Simulation summary

When Mo(CO)₆ on Mo(110) precovered with 0.5 ML O in threefold hollow sites, (2×1) cell (0.89 intact molecules per nm²) is calculated with vdW-DF2 (remark: not checked against measurements; at best metastable, as a reacted form is lower in r2SCAN+rVV10), the adsorption energy (negative if bound) is 0.26 eV.
We ran r²SCAN+rVV10 on rescaled r²SCAN geometries on H trapped at a vacancy in Zr [P63/mmc] (remark: not checked against measurements) and found that its log10 of the vacancies per host atom needed to trap half of the H (100 °C) is -4.5, its log10 of the vacancies per host atom needed to trap half of the H (400 °C) is -2.6 and its log10 of the vacancies per host atom needed to trap half of the H (800 °C) is -1.8.
When NH adsorbed on the Cu(111) surface is calculated with rev-vdW-DF2, the net Bader charge on the adsorbate is -0.73 e, the work function change on adsorption (one adsorbate per 0.9 nm²) is -0.23 eV and the highest harmonic wavenumber of the adsorbate is 3393 cm-1.
We ran PBEsol ΔSCF on r²SCAN+rVV10 geometries on a surface Ru atom (bonded to 6 Al and 4 Ru, and to Al of the adsorbate; level with the adsorbate-free surface's top heavy atom) beside reacted AlMeCl2 (split into CH3AlCl (on Ru) and Cl (on Al and Ru)) on bare RuAl(110) (coverage 1.00 per nm²) (remark: its lab check passed, but had no case like this; its calibration, in a metal, may not carry over; other products may be lower) and found that its core-level Ru 3d5/2 binding energy (from the Fermi level, calibrated to one measured line) is 278.68 eV.
When a Ge dangling bond (backed by two Ge and one O) near the interface of Al2O3 on Ge(001) (0.9 Å into the Ge from interface 1, the upper (001) face of Ge against Al2O3, total charge 0, reaction: Ge• + H2 → Ge-H + H) is calculated with r²SCAN + harmonic transition-state theory (remark: one path at one site in one model; the released atom ends up bonded, not free; only H's modes are counted; no tunnelling; not checked against measurements), the kinetic isotope effect on the forward rate, hydrogen over deuterium (at 125 °C) is 4.0 and the kinetic isotope effect on the forward rate, hydrogen over deuterium (at 400 °C) is 2.8.
We ran HSE06 on r²SCAN geometries on the intrinsic stacking fault on (111) in ZnS [F-43m] (under 3% compressive strain along the plane's normal, counting the work against that constant stress) (remark: not checked against measurements) and found that its fault energy is 11.4 mJ/m².
When the gas-phase dissociative electron attachment e⁻ + Al(tBu)Cl2 → Al(tBu)Cl + Cl⁻ is calculated with B2GP-PLYP-D3(BJ)//ωB97X-D3(BJ) (remark: not checked against measurements), the thermochemical threshold energy at 0 K is 1.49 eV.
When GaAs:Se (F-43m, N_Se = 6.9×10²⁰ cm⁻³, 3.12% of As sites) (periodic neutral impurities, r2SCAN lattice of the undoped host, spin-orbit coupling neglected) is calculated with HSE06 on r²SCAN geometries (remark: not checked against measurements), the shift of the valence band edge on doping (aligned at the host's cores) is -0.075 eV, the spectral weight kept by the valence band edge is 99 %, the share of the valence band edge on Se is 1.6 %, the shift of the conduction band edge on doping (aligned at the host's cores) is -0.127 eV, the spectral weight kept by the conduction band edge is 91 % and the share of the conduction band edge on Se is 2.8 %.